Simulation summary

crystal	theory	length of the V-O bond to the dissociating ligand before dissociation [angstrom]	total Wiberg-Mayer bond order to the leaving ligand	reciprocal of the compliance constant of the bond that breaks [N/m]	net Bader charge on the leaving group in the reactant [e]	D_e (frozen fragment geometries) [kJ mol⁻¹]
gas-phase reaction VO(OiPr)3 → V(OiPr)3 + O	PBE0-D3(BJ)	1.569	1.98	841	-0.82	678
the gas-phase reaction V(NtBu)(OiPr)3 → V(NtBu)(OiPr)2 + OiPr	PBE0-D3(BJ)	1.766	0.91	376	-0.53	395